a free-standing (211) film of 5 cation layers cut from antipolar orthorhombic (Pbca) ZrO2, indexed on a 10.1 × 5.3 × 5.1 Å cell, with 8 H2O taken up on each face per 91 Å² cell
functional: r²SCAN on r²SCAN+rVV10 geometries
remark: not checked against measurements
E_rel w.r.t. monoclinic P21/c bulk and H2O(g) at 0 K: -46.7 meV per cation
energy of the uncleaved crystal above the bulk monoclinic phase (space group P21/c): 39.8 meV per cation

substrate-free Hf0.5Zr0.5O2 film 2 cation layers thick, cut parallel to the (110) plane of the tetragonal P42/nmc crystal, orientation given in the axes of a 3.6 × 3.6 × 5.2 Å cell, Hf planes alternating with Zr planes, 2 H2O per surface, in-plane cell area 26 Å²
functional: HSE06 on r²SCAN+rVV10 geometries
remark: not checked against measurements
E_rel w.r.t. monoclinic P21/c bulk and H2O(g) at 0 K: 24.2 meV per cation
energy of the uncleaved crystal above the bulk monoclinic phase (space group P21/c): 124.8 meV per cation

isolated slab with 6 metal-atom layers built from bulk P21/c HfO2 in the (010) orientation, double-sided H2O adsorption, 2 per side per 26 Å² cell
functional: r²SCAN on r²SCAN+rVV10 geometries
remark: not checked against measurements
E_rel w.r.t. monoclinic P21/c bulk and H2O(g) at 0 K: -60.2 meV per cation